Formula & Case & Functional & Remark & Result \\
\hline
P-substituted Si$_3$Ge (P-4m2 host, 1.04% P occupancy of the Si sites, 3.8×10²⁰ dopants per cm³) & ordered alloy, periodic array of neutral dopants, site beside 4 Si, at the undoped r2SCAN lattice, site symmetry -42m, no spin-orbit coupling & DFT-r2SCAN & not checked against measurements; another form is close in energy, and other methods may prefer it & Ω$_{cell}$ × rms electron–dopant matrix element M$_{kk}$′ for k and k′ 0.57 Å⁻¹ apart at 0.21 eV from the band edge 22 eV Å³ \\
GaAs (space group F-43m) doped with 3.4×10²⁰ cm⁻³ Al occupying 1.56% of the Ga sublattice & periodic array of neutral dopants, at the undoped r2SCAN lattice, no spin-orbit coupling & TASK on r2SCAN geometries & not checked against measurements & Ω$_{cell}$ × rms electron–dopant matrix element M$_{kk}$′ for k and k′ 0.96 Å⁻¹ apart at 0.43 eV from the band edge 33 eV Å³ \\
heavily In-doped GaN (P6₃mc) at a doping level of 6.1×10²⁰ cm⁻³ (1.39% of Ga replaced) & periodic array of neutral dopants, at the undoped r2SCAN lattice, no spin-orbit coupling & LAK on r2SCAN geometries & not checked against measurements & Ω$_{cell}$ × rms electron–dopant matrix element M$_{kk}$′ for k and k′ 0.40 Å⁻¹ apart at 0.65 eV from the band edge 46 eV Å³ \\